When CoPt2 in Immm is calculated with r2SCAN, the calculated band gap E<sub>g</sub> is 0.00 eV.